First-principles data

otherwise clean InAs(111)B-2×2, reaction H* → H(g) (desorption of a radical) at a surface As adatom, a neighbouring As bears nothing, 1.92 nm² cell | RPBE//r²SCAN+rVV10 (remark: not checked against measurements; includes a rearrangement of the surface; the surface rearranged as it relaxed) | energy change on desorption: 1.22 eV